FePdCl6 (space group C2/c) by r²SCAN+U+rVV10 -> mh* at 21° from [10−1] 17 mₑ, mh* at 13° from [101] 24 mₑ, effective mass of holes in the b direction 33 mₑ
La7ZnCl12 (space group R-3) by r²SCAN+rVV10 -> basal-plane hole effective mass 5.6 mₑ, hole effective mass along [001] 0.18 mₑ
PmNpO4 (space group P4/mbm) by r²SCAN -> basal-plane hole effective mass 5.2 mₑ, hole effective mass along [001] 2.7 mₑ
C10H8N4O3S (space group P21) by r²SCAN+rVV10 -> hole effective mass along [100] 6.8 mₑ, effective mass of holes in the b direction 7.3 mₑ
C16H10ClNO2 (space group P-1) by r²SCAN+rVV10 -> mh* at 21° from [1−11] 12 mₑ, mh* at 14° from [110] 22 mₑ, mh* at 5° from [1−1−1] 29 mₑ
LiSrLaO3 (space group Pnma) by r²SCAN -> hole effective mass along [001] 2.8 mₑ, hole effective mass along [100] 3.2 mₑ, effective mass of holes in the b direction 5.6 mₑ
Pb2Bi2Te4S (space group P-3m1) by r²SCAN+rVV10 -> basal-plane hole effective mass 0.28 mₑ, hole effective mass along [001] 1.5 mₑ
Rb2Sr(SeO3)2 (space group R-3m) by r²SCAN -> basal-plane hole effective mass 11 mₑ, hole effective mass along [001] 3.2 mₑ
Mn(NH3)2Cl2 (space group C2/m) by r²SCAN+U+rVV10 -> effective hole mass along a direction tilted 4° from the c axis 2.5 mₑ, hole effective mass at 4° from the a* axis 2.8 mₑ
MnGa2SeS3 (space group P1) by r²SCAN -> effective hole mass along a direction tilted 16° from the c axis 1.0 mₑ, mh* at 24° from [011] 2.5 mₑ, hole effective mass at 8° from the a* axis 9.1 mₑ
SrYAuTe2Se (space group Cmcm) by r²SCAN+rVV10 -> hole effective mass along [100] 0.19 mₑ, effective mass of holes in the b direction 0.57 mₑ, hole effective mass along [001] 1.3 mₑ
RbNaAgP (space group P21/m) by r²SCAN+rVV10 -> effective mass of holes in the b direction 0.81 mₑ, hole effective mass at 5° from the a axis 1.4 mₑ, hole effective mass at 5° from the c* axis 5.2 mₑ
UP2O8I (space group C2/m) by r²SCAN -> effective mass of holes in the b direction 2.5 mₑ, hole effective mass along [100] 8.3 mₑ
AlSnF5 (space group Immm) by r²SCAN -> hole effective mass along [100] 1.1 mₑ, effective mass of holes in the b direction 35 mₑ, hole effective mass along [001] 49 mₑ
W2O3(PO4)2 (space group Pnma) by r²SCAN -> effective mass of holes in the b direction 3.7 mₑ, hole effective mass along [100] 7.8 mₑ, hole effective mass along [001] 37 mₑ
NaScV2O7 (space group C2) by r²SCAN -> effective mass of holes in the b direction 7.7 mₑ, hole effective mass at 2° from the a* axis 8.2 mₑ, effective hole mass along a direction tilted 2° from the c axis 14 mₑ